trigonal LaLi3Sb2 (P-3m1, #164); r²SCAN; total magnetic moment per atom: 0.0 Bohr magnetons per atom
tetragonal H2Ru3Sc2Y2 (I4/mmm, #139); r²SCAN; volume per atom: 16 Å3/atom
ClSi–O–SiCl dimer structure (ε = −1%); r2SCAN ΔSCF with a full core hole; O 1s BE shift: -0.94 eV; Si 2p chemical shift for the left atom: 1.59 eV
LuHfCu4 (P4/mmm), interstitial H; r²SCAN; binding energy E_b of one inserted H atom: 0.32 eV; ΔV on adding one H atom: 1.5 Å³
Y5Pd2Tl (P4/mmm); r²SCAN (remark: the magnetic order is undecided); largest atomic magnetic moment: 0.33 μ_B; magnetization: 0.00 T; Fermi-level spin polarization magnitude: 0.0 %; energy of the lowest non-ferromagnetic order relative to the ferromagnetic state: 0.0 meV per magnetic atom
tetragonal BrHSr (P4/nmm, #129); r²SCAN; enthalpy of formation: -1.6 eV/atom
(110) Heusler GeNi2Zn surface; PET-MAD; transition-state energy for H2 dissociation (MLIP energies and geometries): -0.01 eV; machine learning force field (MLFF) energy of nondissociative H2 adsorption at MLFF-relaxed geometries: -0.11 eV; dissociative adsorption energy of H2 with fragments on neighboring sites, relaxed and evaluated with a machine-learned potential: -0.46 eV
(10-11) trigonal F2Mg surface (P-31m, #162); r²SCAN; IP: 8.9 eV